Calculated properties

a-InGaZnO4 cooled at a rate of 270 × 10¹² K/s, O atom (bonded to 1 In and 3 Ga at 1.93 to 2.44 Å), defect-free, melt-quenched sample 4; DFT (r2SCAN) (remark: such values missed their lab check; a learned potential made the glass); C_Q(¹⁷O) -3.42 MHz; asymmetry ηQ of the quadrupole coupling tensor 0.66
amorphous In-Zn-O with In:Zn = 1:3, O atom (bonded to 1 In and 2 Zn; 1.51 Å from the defect) at interstitial H (charge +1; as a hydroxyl; nearest metals Zn at 2.3 Å, Zn at 2.3 Å, Zn at 2.5 Å, Zn at 2.5 Å and In at 2.6 Å); DFT (r2SCAN) (remark: such values missed their lab check; a learned potential made the glass); C_Q(¹⁷O) 3.51 MHz; asymmetry ηQ of the quadrupole coupling tensor 0.54
amorphous In-Ga-Zn oxide (In:Ga:Zn = 1:1:2), O atom (bonded to 3 In and 1 Zn; to 2 In and 2 Zn without the defect; 3.59 Å from the defect) at an O vacancy (charge +2; the missing O was bonded to 3 In and 1 Zn; nearest metals In at 2.1 Å, In at 2.2 Å, Zn at 2.4 Å, In at 2.8 Å and Zn at 3.5 Å); DFT (r2SCAN) (remark: such values missed their lab check; a learned potential made the glass; includes a lasting rearrangement of the glass); C_Q(¹⁷O) 2.16 MHz; asymmetry ηQ of the quadrupole coupling tensor 0.34
amorphous phase of In-Ga-Zn-O with 1:3:6 cation stoichiometry, O atom (bonded to 1 Ga and 3 Zn; 2.83 Å from the defect) at an O vacancy (charge 0; the missing O was bonded to 2 Ga and 2 Zn; nearest metals Ga at 1.4 Å, Ga at 1.6 Å, Zn at 2.1 Å, Zn at 2.5 Å and Zn at 3.3 Å); HSE06 on r2SCAN geometries (remark: such values missed their lab check; a learned potential made the glass); C_Q(¹⁷O) -3.75 MHz
amorphous In-Ga-Zn oxide (In:Ga:Zn = 4:1:1), O atom (bonded to 4 In; 2.75 Å from the defect) at an O vacancy holding one H (charge +1; as H on metal; the missing O was bonded to 3 In and 1 Zn; nearest metals Zn at 1.9 Å, In at 2.1 Å, In at 2.2 Å, In at 2.4 Å and In at 3.6 Å); LAK on r2SCAN geometries (remark: such values missed their lab check; a learned potential made the glass); C_Q(¹⁷O) 1.63 MHz
amorphous Ga-Zn-O with Ga:Zn = 2:1, O atom (bonded to 2 Ga and 1 Zn; 3.81 Å from the defect) at interstitial H (charge +1; as a hydroxyl; nearest metals Ga at 2.2 Å, Ga at 2.3 Å, Ga at 2.6 Å, Ga at 2.8 Å and Ga at 3.4 Å); DFT (r2SCAN) (remark: such values missed their lab check; a learned potential made the glass); C_Q(¹⁷O) 4.87 MHz; asymmetry ηQ of the quadrupole coupling tensor 0.44
amorphous In-Ga-O with In:Ga = 1:5, O atom (bonded to 3 Ga; 2.79 Å from the defect) at interstitial H (charge -1; as H on metal; nearest metals Ga at 1.6 Å, Ga at 2.6 Å, Ga at 3.1 Å, Ga at 3.2 Å and Ga at 3.3 Å); HSE06 on r2SCAN geometries (remark: such values missed their lab check; a learned potential made the glass; usually not the lowest form at this charge); C_Q(¹⁷O) 5.58 MHz
amorphous In-Ga-Zn oxide (In:Ga:Zn = 4:2:3), O atom (neighbours In at 2.14 Å (which has 4 O), In at 2.17 Å (6 O), In at 2.37 Å (6 O), In at 2.38 Å (7 O); 2.74 Å from the defect) at an O vacancy holding one H (charge +1; as H on metal; the missing O was bonded to 2 In and 2 Zn; nearest metals Zn at 1.8 Å, Zn at 1.9 Å, In at 2.0 Å, In at 2.6 Å and In at 3.7 Å); HSE06 on r2SCAN geometries (remark: such values missed their lab check; a learned potential made the glass); C_Q(¹⁷O) 2.31 MHz; asymmetry ηQ of the quadrupole coupling tensor 0.63
amorphous In-Zn-O with In:Zn = 1:5, O atom (bonded to 1 In and 3 Zn at 1.96 to 2.22 Å), defect-free, melt-quenched sample 1; LAK on r2SCAN geometries (remark: such values missed their lab check; a learned potential made the glass); C_Q(¹⁷O) 1.31 MHz
amorphous Ga-Zn-O with Ga:Zn = 5:1, O atom (bonded to 1 Ga and 2 Zn; 3.45 Å from the defect) at an O vacancy holding two H (charge +2; as one H on metal and a hydroxyl; the missing O was bonded to 2 Ga and 2 Zn; nearest metals Ga at 1.8 Å, Zn at 2.2 Å, Ga at 2.3 Å, Zn at 2.5 Å and Ga at 3.2 Å); DFT (r2SCAN) (remark: such values missed their lab check; a learned potential made the glass); C_Q(¹⁷O) 4.63 MHz; asymmetry ηQ of the quadrupole coupling tensor 0.89
amorphous phase of In-Ga-Zn-O with 5:1:3 cation stoichiometry, O atom (of a hydroxyl; neighbours Zn at 2.04 Å (which has 4 O), In at 2.17 Å (5 O), In at 2.25 Å (6 O); H at 1.006 Å; 1.01 Å from the defect) at interstitial H (charge -1; as a hydroxyl; nearest metals Zn at 2.7 Å, In at 2.8 Å, In at 2.8 Å, In at 2.8 Å and Zn at 2.9 Å); LAK on r2SCAN geometries (remark: such values missed their lab check; a learned potential made the glass; it may ionize in a larger cell; metals trap two of the electrons, and in HSE06 such forms are almost never as stable as charge +1; includes a lasting rearrangement of the glass); C_Q(¹⁷O) -4.59 MHz; asymmetry ηQ of the quadrupole coupling tensor 0.48
amorphous In-Ga-O with In:Ga = 3:1, O atom (bonded to 4 In at 2.11 to 2.45 Å), defect-free, melt-quenched sample 2; LAK on r2SCAN geometries (remark: such values missed their lab check; a learned potential made the glass); C_Q(¹⁷O) 2.36 MHz